{"compound": "La2RuFeSi4", "space_group": "Amm2", "system": "neutral Ru antisite on the Fe site, 32-atom cell", "method": "PBEsol", "average outward movement of the atoms coordinating the defect site [Å]": 0.058, "displacement d_max of the most displaced host atom [Å]": 0.065}
{"compound": "GaAl2As3", "space_group": "Cm", "method": "PET-OMAD-S (machine-learned potential)", "mean atomic volume [Å³/atom]": 23}
{"compound": "Ca2Ru2O7", "space_group": "I41/amd", "system": "P replacing O (next to 2 Ru), 1 in 28", "method": "PBEsol", "electronic density of states near the Fermi level (within about 0.4 eV) [states/eV per atom]": 0.565}
{"compound": "Ni2AuIn4", "system": "slab model of the (10-11) surface, about 7 Å thick (on the ordered crystal's own axes), with Sn for the outermost In", "method": "SOGGA", "work function φ [eV]": 4.2}
{"compound": "ordered In0.5Ga0.5P", "space_group": "P3m1", "method": "r2SCAN+D4", "remark": "doubtful: it includes the strain energy of another functional's geometry", "ΔE_f [eV per atom]": -0.4}
{"compound": "Y3AlO", "space_group": "Pm-3m", "system": "Ta replacing Y, 1 in 24", "method": "PBEsol", "remark": "doubtful", "ΔE_sub [eV]": 2.3}
{"compound": "L12 Ni3Al", "system": "Au replacing Ni, 1 in 24", "method": "MACE-MPA-0 (machine-learned potential)", "ΔE_sub [eV]": 0.4}
{"compound": "AgSn4Sb5(110) slab", "space_group": "I4/mmm", "system": "12.0 Å film", "method": "r2SCAN", "remark": "doubtful", "electronic density of states near the Fermi level (within about 0.2 eV) [states/eV per atom]": 0.425}
{"compound": "ScBiS2", "system": "slab model of the (010) surface, about 7 Å thick ({11-20} on the underlying hexagonal axes), with La for the outermost Sc", "method": "vdW-DF-cx", "remark": "doubtful: the cells may differ in a second way, such as a distortion that only some of them made, so their differences needn't come from the stated change", "ionisation energy [eV]": 2.8}
{"compound": "VMo2CrN4", "space_group": "P-6m2", "method": "WC", "electronic density of states near the Fermi level (within about 0.4 eV) [states/eV per atom]": 0.480}
{"compound": "LiMgCl2Br", "space_group": "P21/m", "system": "neutral missing Mg atom, 30-atom cell", "method": "DD-r2SCANH", "theoretical E_gap (HOMO-LUMO) [eV]": 3.779}
{"compound": "Mg4W3TeO16", "space_group": "C2", "method": "r2SCAN", "remark": "doubtful", "m_h* (harmonic average over directions) [mₑ]": 4.701}